Task: estimate the r²SCAN with semicore states result for an O atom (bonded to 2 Ga and 1 Zn at 1.84 to 1.93 Å) in a-InGaZnO4 (low density, 5.53 g/cc) (defect-free, quenched sample 3) (remark: such values missed their lab check; a learned potential made the glass).
Answer: electric quadrupole coupling constant C_Q of the O-17 nucleus 6.10 MHz